{"compound": "CsGeBiBr6", "space_group": "P312", "system": "(11-20) surface, 3.6 Å film", "method": "WC", "remark": "doubtful: it includes the strain energy of another functional's geometry", "surface formation energy [J/m²]": 0.2}
{"compound": "thortveitite-type cobalt(II) pyroarsenate", "system": "(1 1 0) slab, 5.0 Å thick film", "method": "hybrid DFT (HSE06)", "surface formation energy [J/m²]": 0.5}
{"compound": "Zn2ZrGe2", "space_group": "Cmcm", "system": "(001) surface, 5.7 Å film", "method": "DFT (r2SCAN)", "surface formation energy [J/m²]": 1.4}
{"compound": "monoclinic SnAuPd3", "space_group": "#15", "system": "(0 0 1) slab, 9.2 Å thick film", "method": "vdW-DF-cx", "remark": "doubtful: it includes the strain energy of another functional's geometry", "surface formation energy [J/m²]": 1.5}
{"compound": "calcium metagermanate perovskite", "space_group": "#62", "system": "(1 0 0) slab, 8.0 Å thick film", "method": "DFT (PBEsol)", "surface formation energy [J/m²]": 1.2}
{"compound": "Ra2GeO4", "space_group": "I4/mmm", "system": "(001) surface, 20.0 Å film", "method": "r²SCAN+D3(BJ)", "surface formation energy [J/m²]": 0.4}
{"compound": "monoclinic Ag5Pd2La4", "space_group": "#10", "system": "(1 0 0) slab, 22.1 Å thick film", "method": "PET-MAD-S 1.6 (machine-learned potential)", "surface formation energy [J/m²]": 0.9}
{"compound": "orthorhombic ordered Cd0.8Hg0.2S0.8Se0.2", "space_group": "#44", "system": "(0 1 0) slab, 6.3 Å thick film", "method": "PET-MAD-S 1.6 (machine-learned potential)", "surface formation energy [J/m²]": 0.4}
{"compound": "orthorhombic CoTiAs", "space_group": "#62", "system": "(0 1 0) slab, 3.7 Å thick film", "method": "DFT (PBEsol)", "surface formation energy [J/m²]": 2.1}
{"compound": "Au8Zn2Sn", "space_group": "C2/m", "system": "(100) surface, 14.1 Å film", "method": "optB88-vdW", "remark": "doubtful: it includes the strain energy of another functional's geometry", "surface formation energy [J/m²]": 1.1}
{"compound": "rhombohedral CuPt2Co", "space_group": "#160", "system": "(11-20) slab, 5.3 Å thick film", "method": "DFT (r2SCAN)", "surface formation energy [J/m²]": 2.0}
{"compound": "cubic CuRuYLa", "space_group": "#216", "system": "(1 1 0) slab, 4.9 Å thick film", "method": "SevenNet-l3i5 (machine-learned potential)", "surface formation energy [J/m²]": 0.4}
{"compound": "monoclinic AlBiTe3", "space_group": "#11", "system": "(0 1 0) slab, 16.6 Å thick film", "method": "MS0", "remark": "doubtful: it includes the strain energy of another functional's geometry", "surface formation energy [J/m²]": 0.1}
{"compound": "hexagonal CuAuBa2As2", "space_group": "#187", "system": "(11-20) slab, 6.6 Å thick film", "method": "DFT (r2SCAN)", "surface formation energy [J/m²]": 0.7}
{"compound": "orthorhombic mercury(II) selenide", "space_group": "#31", "system": "(1 0 0) slab, 7.9 Å thick film", "method": "DFT-LDA", "remark": "doubtful: it includes the strain energy of another functional's geometry", "surface formation energy [J/m²]": 0.1}
{"compound": "rhombohedral Al4PtSi", "space_group": "#166", "system": "(10-10) slab, 6.1 Å thick film", "method": "optB88-vdW", "remark": "doubtful: it includes the strain energy of another functional's geometry", "surface formation energy [J/m²]": 1.2}
{"compound": "beta-dimagnesium silicide", "system": "(1 1 1) slab, 14.6 Å thick film", "method": "DFT (r2SCAN)", "surface formation energy [J/m²]": 0.7}
{"compound": "monoclinic Ca2Ge3O8", "space_group": "#12", "system": "(1 1 0) slab, 10.3 Å thick film", "method": "DFT (PBEsol)", "surface formation energy [J/m²]": 1.0}
{"compound": "tetragonal Pt7ZrSi2", "space_group": "#139", "system": "(1 0 0) slab, 4.0 Å thick film", "method": "optPBE-vdW", "remark": "doubtful: it includes the strain energy of another functional's geometry", "surface formation energy [J/m²]": 1.9}
{"compound": "Ti3GaAl2", "space_group": "C2/m", "system": "(100) surface, 12.6 Å film", "method": "SevenNet-0 (machine-learned potential)", "surface formation energy [J/m²]": 1.9}
{"compound": "WIr", "space_group": "P4/mmm", "system": "(110) surface, 9.7 Å film", "method": "WC", "remark": "doubtful: it includes the strain energy of another functional's geometry", "surface formation energy [J/m²]": 3.9}
{"compound": "tetragonal Al4NiIrRu4", "space_group": "#99", "system": "(1 1 0) slab, 8.3 Å thick film", "method": "DFT (r2SCAN)", "surface formation energy [J/m²]": 2.3}
{"compound": "tetragonal ZrMgN2", "space_group": "#141", "system": "(1 1 0) slab, 4.7 Å thick film", "method": "HISS", "remark": "doubtful: it includes the strain energy of another functional's geometry", "surface formation energy [J/m²]": 3.3}
{"compound": "monoclinic Zn2Ca3Ge4", "space_group": "#12", "system": "(0 1 0) slab, 4.2 Å thick film", "method": "optB88-vdW", "remark": "doubtful: it includes the strain energy of another functional's geometry", "surface formation energy [J/m²]": 0.9}